Calculated properties

According to the spin-polarised Bethe-Salpeter equation (on G0W0's levels from HSE06), orthorhombic CaMg₁₄NiO₁₆ [Pmmm] has a lowest ligand-field (d→d) transition energy in the Bethe-Salpeter approach of 0.80 eV.
At the the spin-polarised Bethe-Salpeter equation (on G0W0's levels from HSE06) level, dinickel orthosilicate spinel shows a lowest ligand-field (d→d) transition energy in the Bethe-Salpeter approach of 1.01 eV.